Calculated properties

We ran PET-OMat-S (machine-learned potential) on CsRbTlBi [Imm2] (remark: without LO-TO splitting) and found that its highest zone-center phonon is 90 cm-1.
We ran PET-OMAD-S (machine-learned potential) on LaAg5Zn7 [C2] (remark: without LO-TO splitting) and found that its highest zone-center phonon is 243 cm-1.